First-principles data

According to DFT (r2SCAN), Ag6VF12 (No. 148) has a volume per atom of 15.0 Å³/atom.